First-principles data

At the r²SCAN level, a Zn atom (bonded to 4 O at 1.87 to 2.19 Å) (the lower in coupling of 2 such) in non-crystalline InGaZnO4 (pristine structure from quench run 2) (remark: such values missed their lab check; a learned potential made the glass) shows a ⁶⁷Zn NMR quadrupolar coupling parameter C_Q of -31.4 MHz and a quadrupolar asymmetry parameter η_Q of 0.37.